## Na4RuIrO6 (C2)
SevenNet-l3i5 (machine-learned potential) results
V/N: 11.7 Å3/atom